First-principles data

When Mg<sub>2</sub>Ni<sub>2</sub>H (P4/mmm) is calculated with GGA-PBE, the net magnetic moment μ is 0.00 Bohr magnetons per atom.
When cubic CoRhZn2 (No. 225) is calculated with GGA-PBEsol, the net magnetic moment μ is 0.00 Bohr magnetons per atom.
When Sr<sub>2</sub>FeRuO<sub>6</sub> (C2/m) is calculated with r2SCAN meta-GGA, the net magnetic moment μ is 0.00 Bohr magnetons per atom.
When Cu<sub>2</sub>Ni<sub>6</sub>O<sub>7</sub>(OH)<sub>2</sub> (C2/m) is calculated with r²SCAN+rVV10, the largest atomic magnetic moment is 1.57 Bohr magnetons and the net magnetization is 0.00 T.